{"compound": "cubic ZrAuAl", "space_group": "F4̄3m, no. 216", "method": "r2SCAN", "elastic shear modulus [GPa]": 60.1, "tensile modulus [GPa]": 156, "lateral contraction ratio ν": 0.30, "crystallographic density Dx [g/cm³]": 8.40, "bulk modulus [GPa]": 128, "elastic anisotropy (universal index)": 0.13}